| compound | space group | case | functional | remark | surface energy γ [J m⁻²] |
|---|---|---|---|---|---|
| Ga2SbAs | I-42d | (102) surface | DFT (r2SCAN) | - | 0.62 |
| ordered Cd0.8Zn0.2Te(121) surface | I-4 | - | r2SCAN+rVV10 | - | 0.50 |
| Zr5Rh(111) surface | Cmcm | - | DFT (r2SCAN) | - | 1.81 |
| Ti4ZnSi7 | I-4m2 | (114) surface | DFT (r2SCAN) | - | 1.73 |
| ZrPtSn(111) surface | F-43m | - | DFT (r2SCAN) | - | 1.71 |
| ordered Ba0.5Ca0.5P2O6(010) surface | P21/c | - | r2SCAN+rVV10 | perhaps lowered by a distortion | 0.69 |
| ordered HgTe0.8S0.2(11-20) surface | R3m | - | r2SCAN+rVV10 | - | 0.23 |
| Pt2In3(0001) surface | P-3m1 | - | DFT (r2SCAN) | - | 1.03 |